| Crystal | Symmetry | Case | Method | Remark | Formation energy E_f [eV] |
|---|---|---|---|---|---|
| monoclinic ordered Cd₀.₅Zn₀.₅O | Cm | neutral missing Zn atom, biaxial ε∥ = +3%, (101̄0) plane in the ordered lattice's basis, cell size 36 atoms, μi at pure-element values | r2SCAN meta-GGA | - | 5.81 |
| trigonal Ti₄Cr₂CN | P3̄m1 | neutral missing C atom, 32 atoms per supercell, pure elements as reference | r2SCAN meta-GGA | doubtful: it includes the strain energy of another functional's geometry | 2.17 |